Simulation summary

Within r2SCAN+rVV10, the reaction HfCl4* → Hf vacancy + HfCl4(g) at a top Hf atom (originally bonded to 6 F) on HfF4 (-111) surface (surface area of 1.78 nm² per cell) (remark: not checked against measurements; a state may be metastable) is found to have a desorption energy of the etch product of 1.89 eV. Within rev-vdW-DF2//r2SCAN+rVV10, the reaction Zr(acnac)2* + 2 F* → Zr vacancy + ZrF2(acnac)2(g) (acnac = 4-iminopent-2-en-2-olate) at a top Zr atom (originally bonded to 6 F; already out on the surface, 6.4 Å from its lattice site) on fluorinated m-ZrO2(-111), F areal density 18.0 × 10¹⁴ cm⁻² (reconstructed surface, 1.33 nm² cell) (remark: not checked against measurements; includes a rearrangement of the surface; the surface has many rebuilt forms, and lower ones may exist; the surface is metastable, as it has a lower form) is found to have a desorption energy of the etch product of 3.32 eV. The reaction Mn(N2H4)* + 2 Cl* → Mn vacancy + MnCl2(N2H4)(g) at a top Mn atom (originally bonded to 5 Cl) on MnCl2 (10-14) surface (surface area of 1.58 nm² per cell) was studied in HSE06-D3(BJ)//r2SCAN+rVV10 (remark: not checked against measurements), where its desorption energy of the etch product equals 2.96 eV. Within rev-vdW-DF2//r2SCAN+rVV10, the reaction Al(OH)* + 2 F* → AlF2(OH)(g) at the added Al atom (originally bonded to 5 F) on α-AlF3(01-12) plus one AlF3 unit (surface area of 1.92 nm² per cell) (remark: not checked against measurements) is found to have a desorption energy of the etch product of 3.23 eV.